Calculated properties

Si(111) with each surface Si atom capped by one hydrogen atom, reaction Si-H* + Ti(NMe2)4 → Si-Ti(NMe2)3* + HNMe2 (ligand exchange on a hydrogen-ended surface), cell area 1.15 nm²; RPBE//r2SCAN+rVV10 (remark: not checked against measurements); adsorption energy prior to reaction (negative values indicate binding) 0.55 eV; net energy change from isolated reactants to isolated products 0.87 eV